| crystal | space group | system | theory | vacuum work function [eV] | expt. |
|---|---|---|---|---|---|
| Cu2ZrSn | Fm-3m | (111) surface | r²SCAN | 4.81 | - |
| copper silicide CuSi | No. 71 | (001) face | r²SCAN | 3.99 | - |
| Fe5Ni6Ge | P4/mmm | (113) surface | r²SCAN | 4.86 | - |
| MgZrPt6 intermetallic | No. 123 | (111) face | r²SCAN | 4.69 | - |
| CrB-type NbB | Cmcm | (131) surface | r2SCAN+rVV10 | 3.60 | NbB (Cmcm): work function 3.61 eV (298 K) |
| Y2Ni2Cu intermetallic | No. 71 | (011) face, non-spin-polarized | PBEsol | 3.01 | - |
| titanium germanide Ti3Ge | No. 82 | (210) face | LDA | 4.24 | - |
| strontium iridium boride SrIr2B2 | No. 70 | (110) face | r²SCAN | 4.09 | - |